Computed values

rutile tin dioxide, Mg atom occupying a Sn lattice site (Mg<sub>Sn</sub>), charge -1, spin 1/2, about Cs symmetry, nucleus: Sn with 6 O at 2.06 to 2.07 Å, 4.82 Å from the atom with the most spin, mean of 2 alike / r²SCAN on HSE06 geometries (remark: the isotropic part lacks core polarization) / isotropic ¹¹⁹Sn hyperfine coupling constant A<sub>iso</sub> 22.4 MHz / axial hyperfine parameter b(¹¹⁹Sn) in A∥ = a + 2b -0.39 MHz